DFT results

1. amorphous HfO2 between TiN(001) electrodes, Hf atom (bonded to 5 O at 2.05 to 2.48 Å and 1 N at 2.33 Å; 1.8 Å from the defect's centre; 2.4 Å into the amorphous HfO2 from the electrode's outer plane) at an O vacancy (2.0 Å into the amorphous HfO2 from the electrode's outer plane) in a stack: r2SCAN ΔSCF (remark: atoms' shifts narrowly missed their lab check; one small model of the interface; the stack has a lower, rebuilt form; without the defect, a final state screened by an electron from the metal, up to 1 eV under the poorly screened one; the frozen core made Hf's shifts 21% too large in test molecules) Hf 4f core-level shift (CLS) referenced to the same atom in the defect-free cell -0.86 eV
2. HfZrO4 in Pc, Al on Hf's site, polar orthorhombic phase, Hf and Zr in alternate (001) planes, charge -1, atom: Hf with 7 O at 2.01 to 2.29 Å, 3.7 Å from the defect: r2SCAN ΔSCF (remark: such values missed their lab check, which had only other elements; the frozen core may make Hf's shifts 10 to 20% too large) ΔBE(Hf 4f) vs. defect-free bulk -0.38 eV, Hf 4f BE shift due to initial-state effects, relative to the perfect lattice -0.39 eV, final-state term of the Hf 4f CLS (referenced to the defect-free bulk) 0.01 eV
3. HfO2 on Al2O3 (both amorphous), Hf atom (bonded to 6 O at 1.92 to 2.23 Å; 3.0 Å from the defect's centre; 5.9 Å into the amorphous HfO2 from the interface) at interstitial H (charge +1; 4.7 Å into the amorphous HfO2 from the interface) in a stack: PBEsol ΔSCF on HSE06 geometries (remark: atoms' shifts narrowly missed their lab check; one small model of the interface; the frozen core made Hf's shifts 21% too large in test molecules) Hf 4f core-level shift (CLS) referenced to the same atom in the defect-free cell 0.14 eV, Hf 4f chemical shift due to initial-state effects, relative to the same atom in the defect-free system 0.13 eV, core-hole screening contribution to the Hf 4f shift with respect to the same atom in the absence of the defect 0.01 eV
4. Mo(110)/m-HfO2(010)/Mo(110) (+5.6 O/nm²), Hf atom (bonded to 7 O at 2.01 to 2.24 Å; 3.2 Å into the monoclinic HfO2(010) from the electrode's outer plane) in a stack: PBEsol ΔSCF on r2SCAN geometries (remark: atoms' shifts narrowly missed their lab check; one small model of the interface; the shift's zero is unsure by a few tenths of an eV; the frozen core made Hf's shifts 21% too large in test molecules) ΔBE(Hf 4f) vs. the mean in monoclinic HfO2(010) at 3–5.5 Å from the metal -0.29 eV, initial-state part of ΔEB(Hf 4f) w.r.t. the mean EB of sites 3–5.5 Å from the metal in monoclinic HfO2(010) -0.29 eV, final-state contribution to the Hf 4f core-level shift relative to the mean line 3 to 5.5 Å from the metal in monoclinic HfO2(010) 0.00 eV
5. m-hafnium dioxide, interstitial N atom, charge +3, atom: Hf with 7 O at 1.99 to 2.30 Å and 1 N at 2.67 Å, 2.7 Å from the defect: HSE06 ΔSCF on r2SCAN geometries (remark: such values missed their lab check, which had only other elements; the frozen core may make Hf's shifts 10 to 20% too large) ΔBE(Hf 4f) vs. defect-free bulk 1.09 eV
6. amorphous SiO2 with an amorphous HfO2 overlayer (model #2), Hf atom (bonded to 6 O at 1.92 to 2.39 Å; 0.7 Å into the amorphous HfO2 from the interface) in a stack: HSE06 ΔSCF (remark: atoms' shifts narrowly missed their lab check; one small model of the interface; the frozen core made Hf's shifts 21% too large in test molecules) Hf 4f binding energy shift relative to the average inside the amorphous HfO2 0.06 eV
7. amorphous HfO2 film on a monolayer of MoS2, Hf atom (bonded to 5 O at 1.96 to 2.11 Å; 3.3 Å from the defect's centre; 2.1 Å into the amorphous HfO2 from the interface) at an O dangling bond (backed by one Hf) (charge +1; 2.4 Å into the amorphous HfO2 from the interface) in a stack: HSE06 ΔSCF on HSE06+D3(BJ) geometries (remark: atoms' shifts narrowly missed their lab check; one small model of the interface; atoms move off their sites; the frozen core made Hf's shifts 21% too large in test molecules) Hf 4f core-level shift (CLS) referenced to the same atom in the defect-free cell 0.04 eV
8. o-phase Hf0.5Zr0.5O2(100) on an amorphous SiO2 layer, Hf atom (bonded to 7 O at 1.94 to 2.31 Å; 3.8 Å from the defect's centre; 1.4 Å into the orthorhombic Hf0.5Zr0.5O2 from the interface) at interstitial H (charge +1; 1.4 Å into the amorphous SiO2 from the interface) in a stack: r2SCAN ΔSCF on HSE06 geometries (remark: atoms' shifts narrowly missed their lab check; one small model of the interface; the alloy is an ordered stand-in; the frozen core made Hf's shifts 21% too large in test molecules) core-level Hf 4f binding-energy shift (relative to the mean line inside the orthorhombic Hf0.5Zr0.5O2 without the defect) 0.16 eV
9. Al-doped HfO2/SiO2 gate stack on Si(001), Hf atom (bonded to 7 O at 2.02 to 2.44 Å; 1.8 Å into the amorphous HfO2 from the SiO2/HfO2 interface nearest the channel's lower face) in a stack: HSE06 ΔSCF (remark: atoms' shifts narrowly missed their lab check; one small model of the interface; a final state kept from drawing electrons into an empty level; the frozen core made Hf's shifts 21% too large in test molecules) Hf 4f binding energy shift relative to the average inside the amorphous HfO2 0.40 eV
10. TaN(001)/a-HfO2/TaN(001) MIM structure with 4.8 added oxygen atoms per nm², Hf atom (bonded to 7 O at 2.02 to 2.49 Å; 2.4 Å from the defect's centre; 3.0 Å into the amorphous HfO2 from the electrode's outer plane) at an O vacancy (2.0 Å into the amorphous HfO2 from the electrode's outer plane) in a stack: LAK ΔSCF on r2SCAN geometries (remark: atoms' shifts narrowly missed their lab check; one small model of the interface; the stack has a lower, rebuilt form; includes a wider rearrangement of the stack; atoms move off their sites; a lower structure may be missing; without the defect, a final state screened by an electron from the metal, up to 1 eV under the poorly screened one; a final state screened by an electron from the metal, up to 1 eV under the poorly screened one; the frozen core made Hf's shifts 21% too large in test molecules) Hf 4f core-level shift (CLS) referenced to the same atom in the defect-free cell 0.07 eV
11. amorphous HfO2 on amorphous In3GaZn2O8, Hf atom (bonded to 7 O at 2.03 to 2.22 Å; 2.1 Å from the defect's centre; 6.1 Å into the amorphous HfO2 from the interface) at an O vacancy (charge +2; 4.4 Å into the amorphous HfO2 from the interface) in a stack: PBEsol ΔSCF on HSE06 geometries (remark: atoms' shifts narrowly missed their lab check; one small model of the interface; includes a wider rearrangement of the stack; atoms move off their sites; the defect has rebonded away from its first site; the frozen core made Hf's shifts 21% too large in test molecules) Hf 4f XPS peak shift toward higher binding energy from the average position inside the amorphous HfO2 before the defect is introduced 0.21 eV, initial-state Hf 4f CLS vs. the mean line of the defect-free a-HfO2 interior 0.24 eV, Hf 4f binding energy shift arising from final-state effects, relative to the average line inside the amorphous HfO2 in the absence of the defect -0.03 eV